{"compound": "SrCa₃Ge₂", "space_group": "Pmc2₁", "system": "at T = 600 K", "method": "r²SCAN", "lattice thermal conductivity [W/(m K)]": 0.77, "isotopically pure lattice thermal conductivity [W/(m K)]": 0.77, "lattice thermal conductivity in 100 nm grains [W/(m K)]": 0.70, "lattice thermal diffusivity [mm²/s]": 0.55, "isochoric heat capacity [MJ/(m³ K)]": 1.40, "heat capacity weighted anharmonic linewidth percent of frequency": 4.6}
{"compound": "Zr₂Pt₂InSb", "space_group": "I-42d", "system": "at T = 600 K", "method": "r²SCAN", "frequency below which heat is carried in 100 nm grains (50%) [cm-1]": 70, "frequency below which heat is carried in 100 nm grains (90%) [cm-1]": 147}
{"compound": "erbium oxyselenide (Er₂O₂Se)", "space_group": "P-3m1", "method": "r²SCAN", "remark": "without LO-TO splitting", "highest zone-center phonon frequency [cm⁻¹]": 483}
{"compound": "La₃CuSiSe₇", "space_group": "P6₃", "system": "at T = 300 K", "method": "r2SCAN+rVV10", "lattice thermal conductivity within one 100 nm grain (a) [W/(m K)]": 1.1, "lattice thermal conductivity within one 100 nm grain (b) [W/(m K)]": 1.1, "lattice thermal conductivity within one 100 nm grain (c) [W/(m K)]": 1.6}
{"compound": "Cu₂InAlSe₂S₂", "space_group": "P1", "system": "hole transport", "method": "r2SCAN with spin–orbit coupling", "remark": "The undoped crystal's own electrons and holes change the coefficient by 10 μV/K or more up to 10¹⁸ per cm³ at 900 K, and the second set's often at heavier doping and lower temperature too. Those values hang on the gap, and on giving electrons and holes the same relaxation time. r2SCAN usually makes a gap too narrow. HSE06 gives these bands a gap of 1.71 eV", "highest power factor over relaxation time (300 K) [×10¹⁰ W/(m K² s)]": 16, "highest power factor over relaxation time (600 K) [×10¹⁰ W/(m K² s)]": 40, "highest power factor over relaxation time (900 K) [×10¹⁰ W/(m K² s)]": 56}
{"compound": "V₂OF₅", "space_group": "P1", "method": "r2SCAN+U and HSE06", "remark": "signs depend on the cell's orientation", "piezoelectric stress coefficient (e31) [C/m²]": -0.14, "piezoelectric stress coefficient (e32) [C/m²]": -0.09, "piezoelectric stress coefficient (e33) [C/m²]": -0.11, "piezoelectric stress coefficient (e34) [C/m²]": -0.12, "piezoelectric stress coefficient (e35) [C/m²]": 0.11, "piezoelectric stress coefficient (e36) [C/m²]": 0.16}
{"compound": "BABF (BaAl(BO₃)F₂)", "space_group": "P-62c", "method": "r²SCAN", "highest mode slope [cm-1/GPa]": 5.0, "highest mode Gruneisen parameter": 0.29, "least Gruneisen parameter of modes from 50 cm-1": -0.19, "bulk modulus [GPa]": 75}
{"compound": "yttrium sulfide fluoride (YSF)", "space_group": "R-3m", "method": "r²SCAN", "rms displacement at 298 K (Y, c) [Å]": 0.093, "rms displacement at 298 K (Y, perpendicular to c) [Å]": 0.080, "rms displacement at 298 K (S, c) [Å]": 0.081, "rms displacement at 298 K (S, perpendicular to c) [Å]": 0.095, "rms displacement at 298 K (F, c) [Å]": 0.141, "rms displacement at 298 K (F, perpendicular to c) [Å]": 0.091}
{"compound": "Ge₄Te₃Se", "space_group": "R3m", "system": "n-type carriers", "method": "r2SCAN with spin–orbit coupling", "remark": "The undoped crystal's own electrons and holes change the coefficient by 10 μV/K or more up to 10¹⁸ per cm³ at 300 K, up to 10¹⁹ at 600 K and up to 10²⁰ at 900 K, and the second set's often at heavier doping and lower temperature too. Those values, of which some even have their sign reversed, hang on the gap, and on giving electrons and holes the same relaxation time. r2SCAN usually makes a gap too narrow. HSE06 gives these bands a gap of 0.42 eV", "Seebeck coefficient at 600 K (doping 1e+18 per cm³) [μV/K]": 86, "Seebeck coefficient at 600 K (doping 1e+19 per cm³) [μV/K]": -188, "Seebeck coefficient at 600 K (doping 1e+20 per cm³) [μV/K]": -126, "Seebeck coefficient at 600 K (doping 1e+21 per cm³) [μV/K]": -92}
{"compound": "BeZnGe2As4", "space_group": "I-4", "method": "r2SCAN with spin–orbit coupling", "remark": "The undoped crystal's own electrons and holes change the coefficient by 10 μV/K or more up to 10¹⁸ per cm³ at 900 K, and the second set's often at heavier doping and lower temperature too. Those values hang on the gap, and on giving electrons and holes the same relaxation time. r2SCAN usually makes a gap too narrow. HSE06 gives these bands a gap of 1.20 eV", "undoped Seebeck coefficient (a, 600 K) [μV/K]": -169, "undoped Seebeck coefficient (a, 900 K) [μV/K]": -97, "undoped Seebeck coefficient (c, 600 K) [μV/K]": -28, "undoped Seebeck coefficient (c, 900 K) [μV/K]": 24}
{"compound": "In₂SnTe", "space_group": "I-42d", "system": "n-type carriers", "method": "r2SCAN with spin–orbit coupling", "remark": "The undoped crystal's own electrons and holes change the coefficient by 10 μV/K or more up to 10¹⁸ per cm³ at 600 K and up to 10¹⁹ at 900 K, and the second set's often at heavier doping and lower temperature too. Those values hang on the gap, and on giving electrons and holes the same relaxation time. r2SCAN usually makes a gap too narrow. HSE06 gives these bands a gap of 0.19 eV", "Seebeck coefficient at 900 K (doping 1e+18 per cm³) [μV/K]": -83, "Seebeck coefficient at 900 K (doping 1e+19 per cm³) [μV/K]": -116}
{"compound": "tin(IV) selenide (SnSe₂)", "space_group": "Fd-3m", "method": "r2SCAN with spin–orbit coupling", "remark": "The undoped crystal's own electrons and holes change the coefficient by 10 μV/K or more up to 10¹⁹ per cm³ at 600 K and up to 10²⁰ at 900 K, and the second set's often at heavier doping and lower temperature too. Those values, of which some even have their sign reversed, hang on the gap, and on giving electrons and holes the same relaxation time. r2SCAN usually makes a gap too narrow. HSE06 gives these bands a gap of 0.92 eV", "undoped Seebeck coefficient (300 K) [μV/K]": -289, "undoped Seebeck coefficient (600 K) [μV/K]": -206, "undoped Seebeck coefficient (900 K) [μV/K]": -169}
{"compound": "Bi2MgTe4", "space_group": "R-3m", "method": "HSE06 with spin–orbit coupling", "undoped carriers of each sign (300 K) [per cm³]": 9e+15, "undoped carriers of each sign (600 K) [per cm³]": 9e+17, "undoped carriers of each sign (900 K) [per cm³]": 6e+18}
{"compound": "SrLaGaS4", "space_group": "P21/m", "method": "r2SCAN+rVV10", "remark": "has imaginary modes", "most imaginary phonon frequency [cm-1]": -58, "highest phonon frequency [cm-1]": 405, "highest longitudinal phonon frequency at gamma [cm-1]": 405}
{"compound": "AgNiAlF₆", "space_group": "P-31c", "system": "at T = 300 K", "method": "r2SCAN+U", "median free path (heat carriers) [nm]": 6.6, "median speed (heat carriers) [km/s]": 1.9, "median lifetime (heat carriers) [ps]": 3.7}
{"compound": "Ba₂Bi₂O₂S₃", "space_group": "C2/m", "method": "r2SCAN+rVV10 and r2SCAN", "electron Frohlich coupling": 2.40, "electron polaron binding [meV]": 76, "hole Frohlich coupling": 2.35, "hole polaron binding [meV]": 74, "hole polaron mass [m_e]": 1.2, "mean longitudinal polar phonon [meV]": 31}